Computed values

We ran PBEsol on K₃NaSn₂Zn₂ [Pm, No. 6] and found that its computed HOMO-LUMO energy gap ΔE_HL is 0.113 eV.
We ran BEEF-vdW on Ag₃CuSr₄Zn₂ [Cm, No. 8] and found that its ΔH_f is -0.25 eV/atom.
We ran r²SCAN on C₇NV₈W₄Zr₄ [Fmm2, No. 42] and found that its computed energy gap is 0.00 eV.
We ran TM on a neutral missing hafnium atom (V(Hf)) in HfO₄Ti [Pnc2, No. 30] (cell size N_atoms = 24) and found that its total spin magnetic moment of the cell is 4 Bohr magnetons and its largest atomic spin magnetic moment is 0.579 Bohr magnetons.
We ran HSE06 on a neutral S-on-P antisite in CsVP2S7 [C2] (33-atom cell) and found that its computed max. energy gap near E_F is 1.298 eV, its computed HOMO-LUMO energy gap ΔE_HL is 1.298 eV, its total spin magnetic moment of the cell is 5 Bohr magnetons and its largest atomic spin magnetic moment is 1.842 Bohr magnetons.
When AgF₂Rb [R-3m, No. 166] is calculated with PBEsol, the ΔH_f is -1.75 eV/atom.
We ran PBEsol on iron replacing platinum (Fe(Pt)) (next to 8 Cr and 4 Pt) in Cr₅Pt₃ [Cmmm, No. 65] (1/12 substitution) (remark: doubtful) and found that its electronic density of states near the Fermi level (within about 0.4 eV) is 0.975 states/eV per atom, its spin polarization P close to the Fermi level is 5.91 %, its total spin magnetic moment of the cell is 10.18 Bohr magnetons and its largest atomic spin magnetic moment is 2.179 Bohr magnetons.
When the Co₂Sn₄Zn (10-11) surface [R-3m, No. 166] (film 10.8 angstroms in thickness) is calculated with r²SCAN+rVV10, the workfunction is 4.54 eV.
We ran LDA on a neutral missing selenium atom (V(Se)) in NbS₂Se₂Sn [P-3m1, No. 164] (cell size N_atoms = 24) and found that its electronic density of states near the Fermi level (within about 0.4 eV) is 0.271 states/eV per atom.
When Ag₄CuIn [P3m1, No. 156] is calculated with r²SCAN, the computed energy gap is 0.00 eV.
When Ba₂Nb₃O₁₂Pb₂Ta [I4mm, No. 107] is calculated with BEEF-vdW (remark: doubtful: it includes the strain energy of another functional's geometry), the formation energy referenced to the P4/mmm phases of BaPbTa₂O₆ and BaPbNb₂O₆ is -5.763 meV per atom.
We ran r²SCAN on a neutral missing aluminum atom (V(Al)) in Ag₇Al [P4/mmm, No. 123] (32-atom supercell, Ag-rich conditions) (remark: doubtful) and found that its E_f is 0.58 eV.
We ran r²SCAN on a neutral missing silicon atom (V(Si)) (site 2 of 5) in GeSi₅ [P-6m2, No. 187] (48-atom supercell, Ge-rich conditions) and found that its E_f is 2.80 eV.
We ran PET-OMAD-S (machine-learned potential) on neutral antisite ruthenium on the aluminum sublattice (Ru(Al)) (14-fold site) in Al₃Rh₂Ru [P4/mmm, No. 123] (24-atom cell, μ_i = μ_i(pure element)) and found that its E_f is 2.87 eV.
We ran HSE06+D3(BJ) on a sheet of Ni₂PTe₂ [P6₃/mmc, No. 194] (3 ML) and found that its computed energy gap is 0.00 eV.
When vanadium replacing tantalum in MoP₃TaW [R3, No. 146] (1/4 substitution) is calculated with SevenNet-l3i5 (machine-learned potential), the energy of substitution is 0.49 eV.
We ran r²SCAN+rVV10 on Ca2Mn3ReO16 [Cm] and found that its CBM effective mass is 2.28 m_e.
When Cl substituting for Te in La3Te4 [I-43d] (1 in 16) is calculated with r²SCAN, the energy of substitution is -0.51 eV.
When the (010) surface of Hf3NbCN2 [Imm2] (6.8 Å film) is calculated with HSE06 (remark: doubtful: it includes the strain energy of another functional's geometry), the specific surface energy is 1.51 J m-2.
When a neutral Ta-on-Mo antisite in Ta3Mo [P-1] (32-atom cell) is calculated with r²SCAN+SOC, the electronic density of states near the Fermi level (within about 0.4 eV) is 1.042 states/eV per atom.
We ran r²SCAN on the AgHS (1 1 0) surface [Ama2, No. 40] (film 6.5 angstroms in thickness) and found that its ionization potential (IP) is 5.68 eV.
When a (010) film of CaY2Te3 (about 9 Å thick, with Mg for the outermost Ca) is calculated with LDA, the electronic density of states near the Fermi level (within about 0.2 eV) is 0.598 states/eV per atom.
We ran PET-MAD-S 1.6 (machine-learned potential) on AgAs₂Ba₂Cu [Amm2, No. 38] and found that its cell volume per atom is 30.8 Å³/atom.
We ran HSEsol on the AuKSe (0 1 0) surface [Cmcm, No. 63] (film 4.1 angstroms in thickness) and found that its computed energy gap is 2.77 eV.